Within r²SCAN, Nb2V3Cr [R-3m] is found to have a Nb 4d electron count per atom (filled states) of 4.2, an EF-referenced center of mass of the occupied Nb 4d partial DOS of -1.60 eV, a V 3d electron count per atom (filled states) of 3.9, an EF-referenced center of mass of the occupied V 3d partial DOS of -1.34 eV, a Cr 3d electron count per atom (filled states) of 5.2 and an EF-referenced center of mass of the occupied Cr 3d partial DOS of -1.39 eV. Within r²SCAN, CuAuSn3 [P-1, #2] is found to have a Sn 5p electron count per atom (filled states) of 2.5 and an EF-referenced center of mass of the occupied Sn 5p partial DOS of -3.48 eV. Within r²SCAN, Sr2NiCu3As4 [P-4m2] is found to have a Ni 3d electron count per atom (filled states) of 9.0, an EF-referenced center of mass of the occupied Ni 3d partial DOS of -1.55 eV, a Cu 3d electron count per atom (filled states) of 9.7, an EF-referenced center of mass of the occupied Cu 3d partial DOS of -3.40 eV, an As 4s electron count per atom (filled states) of 1.8 and an EF-referenced center of mass of the occupied As 4s partial DOS of -11.33 eV. Within r2SCAN+rVV10, Te7O6F30 [P-1, #2] is found to have a F 2p electron count per atom (filled states) of 5.5 and a centre of gravity of the occupied F 2p states with respect to the top of the valence band of -2.53 eV. Within r2SCAN+rVV10, Tl2BeBr4 [P21/m] is found to have a Tl 6s electron count per atom (filled states) of 1.9, a centre of gravity of the occupied Tl 6s states with respect to the top of the valence band of -3.32 eV, a Tl 6p electron count per atom (filled states) of 0.8, a Br 4p electron count per atom (filled states) of 5.3 and a centre of gravity of the occupied Br 4p states with respect to the top of the valence band of -1.73 eV. PrRuSn [Pnma, #62] was studied in r²SCAN, where its Sn 5p electron count per atom (filled states) equals 2.6 and its EF-referenced center of mass of the occupied Sn 5p partial DOS equals -2.69 eV. BaMg(CO3)2 [R-3] was studied in r²SCAN, where its Ba 5p electron count per atom (filled states) equals 6.0, its centre of gravity of the occupied Ba 5p states with respect to the top of the valence band equals -10.83 eV, its C 2p electron count per atom (filled states) equals 1.4, its centre of gravity of the occupied C 2p states with respect to the top of the valence band equals -6.16 eV, its O 2p electron count per atom (filled states) equals 4.9 and its centre of gravity of the occupied O 2p states with respect to the top of the valence band equals -3.33 eV. Within r²SCAN, Ca2Ir2ZnAl [Ibam, #72] is found to have an Ir 5d electron count per atom (filled states) of 8.7, an EF-referenced center of mass of the occupied Ir 5d partial DOS of -2.14 eV, a Zn 3d electron count per atom (filled states) of 10, an EF-referenced center of mass of the occupied Zn 3d partial DOS of -7.06 eV, an Al 3p electron count per atom (filled states) of 2.2 and an EF-referenced center of mass of the occupied Al 3p partial DOS of -4.00 eV. Within r²SCAN, Cu2Au2Ga [Cmc21, #36] is found to have a Ga 4p electron count per atom (filled states) of 2.6 and an EF-referenced center of mass of the occupied Ga 4p partial DOS of -4.23 eV. Within r²SCAN, Pb2HIO6 [P1, #1] is found to have a Pb 6s electron count per atom (filled states) of 1.9, a centre of gravity of the occupied Pb 6s states with respect to the top of the valence band of -5.12 eV, a Pb 6p electron count per atom (filled states) of 0.9, a centre of gravity of the occupied Pb 6p states with respect to the top of the valence band of -2.78 eV, a H 1s electron count per atom (filled states) of 0.3 and a centre of gravity of the occupied H 1s states with respect to the top of the valence band of -6.40 eV. Ti4AuAlN2 [P-6m2, #187] was studied in r²SCAN, where its N 2p electron count per atom (filled states) equals 4.1 and its EF-referenced center of mass of the occupied N 2p partial DOS equals -5.56 eV. Within r²SCAN, Hf2Zr3Si4 [P21/c, #14] is found to have a Hf 5d electron count per atom (filled states) of 3.1, an EF-referenced center of mass of the occupied Hf 5d partial DOS of -2.02 eV, a Zr 4d electron count per atom (filled states) of 3.3, an EF-referenced center of mass of the occupied Zr 4d partial DOS of -1.98 eV, a Si 3p electron count per atom (filled states) of 2.9 and an EF-referenced center of mass of the occupied Si 3p partial DOS of -3.00 eV.